Q: What does RPBE give for Mn diffusion along the (11-24)[1-100] symmetric tilt grain boundary in hcp Ru (remark: the same calculation in r2SCAN missed its lab check)?
A: The relative energy of substitutional Mn, referenced to the most stable Mn state there is 0.00 eV, the ΔE(Mn_Ru–V_Ru) vs. the lowest-energy Mn configuration there is 1.18 eV and the Mn interstitial(cy) energy relative to the Mn ground-state configuration there is 0.27 eV.